DFT results

| formula | space group | method | theoretical E_gap [eV] |
|---|---|---|---|
| Rb2AuI5 | I4mm | r2SCAN+rVV10 | 0.6 |
| Ta4Ni3Te16 | C2/m, #12 | r2SCAN+rVV10 | 0.0 |